Calculated properties

| compound | space group | experiment | method | remark | formation energy [eV/atom] |
|---|---|---|---|---|---|
| SbF3 | Pm-3m | SbF3 (orthorhombic, Ama2): formation enthalpy -915.5 kJ/mol, or -2.372 eV/atom (298 K) | GGA-PBE | - | -2.25 |
| ZnSnSe2 | Pm | - | MACE-MPA-0 (machine-learned potential) | - | -0.47 |
| hexagonal PrVSi3 (praseodymium vanadium silicide) | P63/mmc | - | GGA-PBE | - | -0.54 |
| orthorhombic Li2CrO4 (lithium chromium oxide) | Cmcm | Li2CrO4 (R-3): formation enthalpy -331.9 kcal/mol, or -2.056 eV/atom (298 K) | GGA-PBE | doubtful: it includes the strain energy of another functional's geometry | -1.99 |